Computed values

r2SCAN meta-GGA predicts that intermetallic Cu₂Sn (space group P4/nmm) has an interband part of Im ε(ω) at a photon energy of 0.5 eV of 42, an interband part of Im ε(ω) at a photon energy of 0.75 eV of 57, an interband part of Im ε(ω) at a photon energy of 1 eV of 27, an interband part of Im ε(ω) at a photon energy of 1.25 eV of 15, an interband part of Im ε(ω) at a photon energy of 1.5 eV of 10 and an interband part of Im ε(ω) at a photon energy of 2 eV of 9.4.
r2SCAN meta-GGA gives YNiIn5 (space group P4/mmm) an interband part of Im ε(ω) at a photon energy of 3 eV of 16 and an interband part of Im ε(ω) at a photon energy of 5 eV of 6.4.
r2SCAN meta-GGA gives yttrium gold germanide (Y₃AuGe₃) (space group C2/m) an interband part of Im ε(ω) at a photon energy of 3 eV of 15 and an interband part of Im ε(ω) at a photon energy of 5 eV of 8.5.
r2SCAN meta-GGA gives intermetallic Ca₃Ag₂AuIn₃ (space group P-62m) an interband part of Im ε(ω) at a photon energy of 0.5 eV of 65, an interband part of Im ε(ω) at a photon energy of 0.75 eV of 61, an interband part of Im ε(ω) at a photon energy of 1 eV of 29, an interband part of Im ε(ω) at a photon energy of 1.25 eV of 25, an interband part of Im ε(ω) at a photon energy of 1.5 eV of 21 and an interband part of Im ε(ω) at a photon energy of 2 eV of 17.
r2SCAN meta-GGA predicts that cerium nickel tin hydride (CeNiSnH) (space group Pnma) has an interband part of Im ε(ω) at a photon energy of 3 eV of 12 and an interband part of Im ε(ω) at a photon energy of 5 eV of 8.5.
r2SCAN meta-GGA gives Sr4ZnIn3 (space group P4/mmm) an interband part of Im ε(ω) at a photon energy of 3 eV of 5.2 and an interband part of Im ε(ω) at a photon energy of 5 eV of 4.3.
r2SCAN meta-GGA gives YPdP (space group P63/mmc) an interband part of Im ε(ω) at a photon energy of 3 eV of 9.5 and an interband part of Im ε(ω) at a photon energy of 5 eV of 8.3.
r2SCAN meta-GGA predicts that intermetallic SrPd₃Be₂ (space group P6/mmm) has an interband part of Im ε(ω) at a photon energy of 3 eV of 7.0 and an interband part of Im ε(ω) at a photon energy of 5 eV of 4.3.